Computed values

ScPtGe(101) slab (Pnma) / RPBE (remark: on (101), next to Pt and Sc) / activation barrier E_a for dissociating gaseous H2 on the surface, calculated with the RPBE functional: 0.38 eV / H2 dissociation TS energy (RPBE): 0.38 eV / RPBE energy of H2 fragments coadsorbed on neighboring sites: -0.61 eV
Mn3FeCo4 (P4/mmm) / r2SCAN+rVV10 / net magnetization: 2.14 Bohr magnetons per atom
ScRh3B(111) slab (Pm-3m) / r2SCAN / workfunction: 4.81 eV
ThMg15 (P-6m2), Co interstitial / r2SCAN (remark: for that concentration alone, with the framework broken) / single-atom cobalt binding energy in the host: -0.67 eV
Zr3Pd (Cmcm) / r2SCAN / bulk modulus B: 108 GPa
Hg3SeS2 (Cc) / HSE06+D3 / calculated energy gap: 0.22 eV
B3 zinc oxide / derived from a search for surface states (r2SCAN) / fraction of the bulk semilocal band gap retained at the surface: 95 %
germanium diselenide (GeSe2) (Fdd2), (001) slab / r2SCAN+rVV10 / γ_surf: 0.31 J/m^2